Simulation summary

Task: estimate the SCAN+rVV10 result for neutral In_i in InGa3Al4N8 in P1 (32-atom host supercell, chemical potentials taken from the elemental phases) (remark: doubtful: it includes the strain energy of another functional's geometry).
Answer: formation energy 9.57 eV

Task: estimate the HSE result for the In2GaAlS6 (010) surface in C2/c (7.8 Å thick).
Answer: calculated minimum direct band gap 1.972 eV

Q: What does r²SCAN+D3(BJ)-ATM give for neutral Y_Pd (site 3 of 4) in YNb2Pd9 in I4/mmm (24-atom host supercell, chemical potentials taken from the elemental phases)?
A: The formation energy is 1.20 eV.

Task: estimate the r²SCAN-L result for a neutral Ga vacancy (site 2 of 5) in Ga8AsSb7 in Amm2 (32-atom cell, from the pure elements) (remark: doubtful: it includes the strain energy of another functional's geometry).
Answer: formation energy 2.14 eV

Task: estimate the M08-HX result for neutral V_Ga in ordered Sc0.75Ga0.25N in C2/m (32-atom supercell) (remark: doubtful: the moment doesn't fit the electron count, so bands are partly filled on this k-mesh).
Answer: calculated maximum bandgap in the neighbourhood of the Fermi energy 1.678 eV, calculated highest occupied to lowest unoccupied eigenvalue gap 0.000 eV, total spin magnetic moment of the cell 1.75 Bohr magnetons and largest atomic spin magnetic moment 0.309 Bohr magnetons

Q: What does MACE-MPA-0 (machine-learned potential) give for Pb6STe5 in C2/m?
A: The V/N is 34.0 Å³/atom.

Q: What does HSE give for Pb substituting for In (next to 2 P and 2 Te) in AgIn3P2Te2 in P-4m2 (1 in 12) (remark: doubtful: it includes the strain energy of another functional's geometry)?
A: The energy of substitution is 1.43 eV.

Task: estimate the r²SCAN+SOC result for Cd substituting for Al (next to 4 Rh and 4 Ru) in Ru3RhAl4 in P4/mmm (1 in 16).
Answer: density of states N(E) averaged over approximately EF ± 0.4 eV 0.588 states/eV per atom

Q: What does r²SCAN give for the V8Ni (100) surface in I4/mmm (8.7 Å thick) (remark: doubtful: the cells may be in different spin or electronic states, so their differences needn't come from the stated change)?
A: The E_surf is 3.13 J/m2.

Q: What does r²SCAN give for the (100) surface of Mg2ZnN2 in I4/mmm (4.7 Å film)?
A: The vacuum work function is 3.89 eV.

Task: estimate the r²SCAN result for Ni_Co in Fe2Co in P-6m2 (with 25% nickel) (remark: doubtful: the cells may be in different spin or electronic states, so their differences needn't come from the stated change).
Answer: density of states N(E) averaged over approximately EF ± 0.4 eV 0.995 states/eV per atom and total spin magnetic moment of the cell 26.35 Bohr magnetons

Q: What does r²SCAN give for neutral Pt_Rh in RhPtGe in F-43m (24-atom supercell)?
A: The density of states N(E) averaged over approximately EF ± 0.4 eV is 0.304 states/eV per atom.

Task: estimate the PBE0 result for Hf substituting for Ta in GdTaO4 in P2/c (12.5% Hf).
Answer: calculated maximum bandgap in the neighbourhood of the Fermi energy 4.662 eV, total spin magnetic moment of the cell 55 Bohr magnetons and largest atomic spin magnetic moment 6.942 Bohr magnetons

Q: What does DD-PBE0 give for In_B in Mg3BN3 in P4/mmm (1/8 substitution)?
A: The calculated highest occupied to lowest unoccupied eigenvalue gap is 1.620 eV.

Task: estimate the GGA-PBEsol result for Re_W (6-fold site) in W5Si3 in C2/c (1/20 substitution).
Answer: density of states N(E) averaged over approximately EF ± 0.4 eV 0.610 states/eV per atom

Task: estimate the N12 result for delafossite SmCuO2.
Answer: magnetic moment per atom 1.25 μB/atom

Task: estimate the MS0 result for Mo_Zr in Ba2ScZrO6 in Fm-3m (1/4 substitution).
Answer: total spin magnetic moment of the cell 0.003 Bohr magnetons and largest atomic spin magnetic moment 0.000 Bohr magnetons

Task: estimate the GGA-PBEsol result for B8N3P4As in Pmm2.
Answer: heat of formation -0.27 eV atom⁻¹

Q: What does HSE give for neutral Nb_Ta (14-fold site) in Ta2NbW4 in Cm (28-atom host supercell, chemical potentials taken from the elemental phases) (remark: doubtful: it includes the strain energy of another functional's geometry)?
A: The formation energy is 0.03 eV.

Q: What does v2-sregTM give for In substituting for Mo (site 2 of 2) in TaMo2ReSe8 in Pmm2 (1 in 4)?
A: The density of states N(E) averaged over approximately EF ± 0.4 eV is 0.489 states/eV per atom, the spin polarization ratio near the Fermi energy is -6.49 %, the total spin magnetic moment of the cell is 0.991 Bohr magnetons and the largest atomic spin magnetic moment is 0.489 Bohr magnetons.

Q: What does DFT-LDA give for neutral Sn_Al in La3CoAl3Sn2 in P31m (27-atom host supercell, chemical potentials taken from the elemental phases) (remark: doubtful: it includes the strain energy of another functional's geometry)?
A: The formation energy is -0.21 eV.

Task: estimate the PET-OMat-S (machine-learned potential) result for a neutral Zr-on-In antisite in Zr3InN2 in P63/mmc (36-atom cell, from the pure elements).
Answer: formation energy 0.88 eV

Task: estimate the r²SCAN+SOC result for the (100) surface of YRhAu2 in I4/mmm (8.0 Å film).
Answer: E_surf 1.65 J/m2

Q: What does SevenNet-l3i5+D3(BJ) (machine-learned potential) give for Mg4NiO5 in C2/m (remark: without LO-TO splitting)?
A: The highest optical phonon frequency at Γ is 555 cm⁻¹.